Computed values

## Sr7CaTi12O32 (Cm)
DFT-HSE06 results
formation enthalpy: -3.24 eV atom⁻¹

## Sn6SiO8 (P63mc)
DFT-r2SCAN results
formation enthalpy: -1.68 eV atom⁻¹

## Pd2CeAs2 (I4/mmm)
DFT-r2SCAN results
formation enthalpy: -0.94 eV atom⁻¹

## β-digallium triselenide
r2SCAN+rVV10 results
formation enthalpy: -0.69 eV atom⁻¹
measured: Ga2Se3 (cubic, F-43m): formation enthalpy = -408.8 kJ/mol (298 K)

## La2CuSi3 (Fmmm)
DFT-r2SCAN results
formation enthalpy: -0.81 eV atom⁻¹

## In8Sc7LaSe16 (C2/m)
DFT-r2SCAN results
formation enthalpy: -1.38 eV atom⁻¹

## Gd2NBr3 (P-1)
DFT-r2SCAN results
formation enthalpy: -2.09 eV atom⁻¹

## ordered CuGaSe1.5S0.5 (C2)
DFT-HSE06 results
formation enthalpy: -0.66 eV atom⁻¹

## Ag4SiO4 (P42/n)
DFT-r2SCAN results
formation enthalpy: -1.11 eV atom⁻¹

## Ca5Si2N6 (C2/m)
DFT-HSE06 results
formation enthalpy: -1.18 eV atom⁻¹

## Hf8Sn7O32C (Fmmm)
r2SCANh results
formation enthalpy: -2.58 eV atom⁻¹

## Ag9Ge2O8(NO3) (P1)
DFT-r2SCAN results
formation enthalpy: -0.62 eV atom⁻¹

## ordered Mg0.75Cd0.25S (P-43m)
DFT-HSE06 results
formation enthalpy: -1.37 eV atom⁻¹

## La3AlSe6 (Cmc21)
DFT-r2SCAN results
formation enthalpy: -2.03 eV atom⁻¹

## NiGeF6 (R-3)
r2SCAN+U results
formation enthalpy: -2.55 eV atom⁻¹

## CoAl6Sn2 (P-62m)
DFT-PBEsol results
formation enthalpy: -0.11 eV atom⁻¹

## Sc3MoN4 (P-1), no spin
DFT-r2SCAN results
formation enthalpy: -1.76 eV atom⁻¹

## YCu4Rh3(SO4)8 (C2/m)
DFT-HSE06 results
formation enthalpy: -1.31 eV atom⁻¹

## ScTaC (P-3m1)
DFT-r2SCAN results
formation enthalpy: -0.63 eV atom⁻¹

## Os3W (P6_3/mmc)
DFT-r2SCAN results
formation enthalpy: -0.05 eV atom⁻¹

## CaY15Pt16P16 (Fmm2)
DFT-r2SCAN results
formation enthalpy: -1.50 eV atom⁻¹

## Al3CuEr3Ge2 (P-62m)
DFT-PBEsol results
formation enthalpy: -0.70 eV atom⁻¹

## CaCu16Cd7Si8S32 (Cm)
DFT-HSE06 results
formation enthalpy: -0.70 eV atom⁻¹

## ZrCe2N3 (Immm)
DFT-r2SCAN results
formation enthalpy: -1.75 eV atom⁻¹